Simulation summary

Crystal, Symmetry, Case, expt., Functional, Remark, Result
sodium silver gold fluoride (NaAgAu2F8), "I422, tetragonal", -, -, LDA, doubtful: it includes the strain energy of another functional's geometry, E_f -1.55 eV per atom
hexagonal Gd2O3, P-3m1, "neutral O vacancy (6-fold site), 30-atom cell", -, PBEsol, -, average outward breathing displacement of the defect's nearest neighbours 0.063 Å; displacement d_max of the most displaced host atom 0.064 Å
(0001) Na3As-type Rb3As surface, "P63/mmc, hexagonal", d_slab = 5.4 Å, -, r2SCAN, -, specific surface energy 0.19 J m⁻²
Sc3C2F, P-3m1, "(11-20) surface, 8.3 Å film", -, HSE06, -, calculated Eg^dir 1.173 eV
barium titanium tin oxide (Ba2TiSnO6), "Amm2, orthorhombic", "neutral oxygen vacancy (next to 1 Ti), 30-atom cell, μi = μi(pure element)", -, PBE, doubtful: it includes the strain energy of another functional's geometry, E_form 5.33 eV
Al8Se5S3, "P3m1, trigonal", "tin dopant on an aluminum site (site 5 of 8), 1 out of 24", -, r²SCAN0, doubtful, cell spin magnetic moment 1 μ_B
(010) Hg2ZnSTe2 surface, "Imm2, orthorhombic", d_slab = 4.4 Å, -, PBE+D3, -, calculated Eg^dir 1.084 eV
manganese boride (Mn2B), "I4/mcm, tetragonal", "(101) slab, d_slab = 8.0 Å", "bulk Mn2B (phase not stated): band gap 0 eV (a metal, no gap)", revPBE, doubtful, calculated band gap 0.00 eV
GeSi7, "C2/m, monoclinic", "neutral germanium vacancy, 32-atom simulation cell", -, HSE06, "doubtful: the cell, or its vacuum, may be too small for this result", calculated largest gap near EF 1.024 eV; calculated highest occupied to lowest unoccupied eigenvalue gap 1.024 eV
zirconium platinum silicide (ZrPtSi), "Pnma, orthorhombic", -, -, LDA, doubtful: it includes the strain energy of another functional's geometry, E_f -1.26 eV per atom
RuCoAl intermetallic, "I4mm, tetragonal", "(100) slab, d_slab = 4.3 Å", -, PBEsol, -, calculated band gap 0.00 eV
CoFe intermetallic, "Pm-3m, cubic", "(110) slab, d_slab = 4.0 Å", -, PBEsol, -, workfunction 4.86 eV
L12 MgAg3, Pm-3m, "(111) surface, 7.1 Å film", -, PET-OMat-S (machine-learned potential), -, specific surface energy 0.76 J m⁻²
α-PtO2, "P63mc, hexagonal", "free-standing 2D crystal, 4-layer stack", -, PET-OMat-S+D3(BJ) (machine-learned potential), -, cleavage energy Ecl 0.50 J m⁻²
BiSbTe3, P21/m, "sheet, 1 layer", -, PBEsol+D3, -, ionisation energy 5.13 eV
Ga3P2As, I-4m2, -, -, LDA, -, E_f -0.37 eV per atom
alpha-PbO2-type GeO2, Pbcn, "Ag substituting for Ge, 12.5% Ag", -, r2SCAN, -, cell spin magnetic moment 0.999 μ_B; largest on-site spin moment 0.363 μ_B
cobalt iron nickel phosphide (Co3FeNi2P4), "Pm, monoclinic", -, -, r2SCAN, doubtful: it includes the strain energy of another functional's geometry, "E_mix (ref. Co3Ni3P4 and Co3Fe3P4, both Pmm2) -13.09 meV/atom"
HfZrAs3Se, "Cmm2, orthorhombic", biaxially strained by +3% in the ordered crystal's own (110) plane, -, r2SCAN, -, density of states N(E) averaged over approximately EF ± 0.4 eV 0.197 states/eV per atom
Ag, -, "(0001)-oriented film, with a thickness of about 7 Å", -, PBE, -, density of states N(E) averaged over approximately EF ± 0.2 eV 0.279 states/eV per atom
(11-20) Li2TaSbO6 surface, "R-3, rhombohedral", d_slab = 10.4 Å, -, PW91, -, ionisation energy 7.09 eV
TaW intermetallic, "Cmm2, orthorhombic", -, -, LDA, -, calculated band gap 0.00 eV
iron boride (FeB4), "Pnnm, orthorhombic", "(010) slab, d_slab = 5.3 Å", -, PBEsol, doubtful, workfunction 5.94 eV
icosahedral boron arsenide (B6As), -, "carbon dopant on a boron site (next to 1 As and 5 B), C doping level: 8.33%", -, PBE, -, "lattice parameter a 6.094 Å; unit-cell parameter c 12.04 Å; doped-site bond distance d_avg, averaged over the 6 nearest neighbours 1.789 Å; change in cell volume per atom -0.814 %"